Computed values

With r²SCAN, we obtain for Cu (fcc) sigma-9 (221)[11̄0] symmetric tilt boundary containing Ge (substituting for Cu 2.2 Å from the boundary plane, one solute atom per 0.77 nm²) (remark: this method missed its lab check) an impurity segregation energy with respect to the substitutional position in bulk Cu (negative = attractive) of -0.11 eV.